Simulation summary

We ran DFT (r2SCAN) on orthorhombic GeNi3Y4 (Pmm2, No. 25) and found that its shear modulus G is 25 GPa and its modulus of elasticity in tension is 68 GPa.